Calculations on Mo2 O7 Y2 in I4_1/a, #88 with r2SCAN+U yield a root mean square atomic displacement (Y, ∥ c, 298 K) of 0.083 angstrom, an rms displacement of Y perpendicular to c at 298 K of 0.082 angstrom, a root mean square atomic displacement (Mo, ∥ c, 298 K) of 0.054 angstrom, an rms displacement of Mo perpendicular to c at 298 K of 0.055 angstrom, a root mean square atomic displacement (O, ∥ c, 298 K) of 0.079 angstrom and an rms displacement of O perpendicular to c at 298 K of 0.079 angstrom. Calculations on brownmillerite Sr2In2O5 in Ima2, #46 with DFT-r2SCAN yield an O rms displacement from equilibrium along a, ⟨u_a²⟩^(1/2), at 298 K of 0.098 angstrom, an rms vibrational amplitude of O in the b direction at 298 K of 0.094 angstrom and a root mean square atomic displacement (O, ∥ c, 298 K) of 0.108 angstrom. With DFT-r2SCAN, we obtain for CNAS (Ca3Al3NbSi2O14) a root mean square atomic displacement (Ca, ∥ c, 298 K) of 0.085 angstrom, an rms displacement of Ca perpendicular to c at 298 K of 0.103 angstrom, a root mean square atomic displacement (Al, ∥ c, 298 K) of 0.070 angstrom, an rms displacement of Al perpendicular to c at 298 K of 0.076 angstrom, a root mean square atomic displacement (Nb, ∥ c, 298 K) of 0.060 angstrom and an rms displacement of Nb perpendicular to c at 298 K of 0.071 angstrom. Calculations on BiCO3 in R-3m with r2SCAN+rVV10 yield a root mean square atomic displacement (Bi, ∥ c, 298 K) of 0.115 angstrom, an rms displacement of Bi perpendicular to c at 298 K of 0.100 angstrom, a root mean square atomic displacement (C, ∥ c, 298 K) of 0.128 angstrom, an rms displacement of C perpendicular to c at 298 K of 0.087 angstrom, a root mean square atomic displacement (O, ∥ c, 298 K) of 0.164 angstrom and an rms displacement of O perpendicular to c at 298 K of 0.099 angstrom. With DFT-r2SCAN, we obtain for Mg1 O6 Pd3 in Cmmm, #65 a Mg rms displacement from equilibrium along a, ⟨u_a²⟩^(1/2), at 298 K of 0.122 angstrom, an rms vibrational amplitude of Mg in the b direction at 298 K of 0.086 angstrom, a root mean square atomic displacement (Mg, ∥ c, 298 K) of 0.072 angstrom, a Pd rms displacement from equilibrium along a, ⟨u_a²⟩^(1/2), at 298 K of 0.051 angstrom, an rms vibrational amplitude of Pd in the b direction at 298 K of 0.054 angstrom and a root mean square atomic displacement (Pd, ∥ c, 298 K) of 0.058 angstrom. With r2SCAN+rVV10, we obtain for Pt2 S6 Sn1 in C2/m, #12 a Pt rms displacement from equilibrium along a, ⟨u_a²⟩^(1/2), at 298 K of 0.085 angstrom, an rms vibrational amplitude of Pt in the b direction at 298 K of 0.059 angstrom, a root mean square atomic displacement (Pt, ∥ c, 298 K) of 0.073 angstrom, a Sn rms displacement from equilibrium along a, ⟨u_a²⟩^(1/2), at 298 K of 0.117 angstrom, an rms vibrational amplitude of Sn in the b direction at 298 K of 0.071 angstrom and a root mean square atomic displacement (Sn, ∥ c, 298 K) of 0.088 angstrom. Calculations on Be1 Hg1 Te2 in I-42d, #122 with r2SCAN+rVV10 yield a root mean square atomic displacement (Hg, ∥ c, 298 K) of 0.161 angstrom, an rms displacement of Hg perpendicular to c at 298 K of 0.143 angstrom, a root mean square atomic displacement (Be, ∥ c, 298 K) of 0.115 angstrom, an rms displacement of Be perpendicular to c at 298 K of 0.116 angstrom, a root mean square atomic displacement (Te, ∥ c, 298 K) of 0.109 angstrom and an rms displacement of Te perpendicular to c at 298 K of 0.105 angstrom. With DFT-r2SCAN, we obtain for Ce2 N6 Pa1 Sr3 in C2/m, #12 a Pa rms displacement from equilibrium along a, ⟨u_a²⟩^(1/2), at 298 K of 0.054 angstrom, an rms vibrational amplitude of Pa in the b direction at 298 K of 0.054 angstrom, a root mean square atomic displacement (Pa, ∥ c, 298 K) of 0.060 angstrom, a N rms displacement from equilibrium along a, ⟨u_a²⟩^(1/2), at 298 K of 0.092 angstrom, an rms vibrational amplitude of N in the b direction at 298 K of 0.092 angstrom and a root mean square atomic displacement (N, ∥ c, 298 K) of 0.085 angstrom.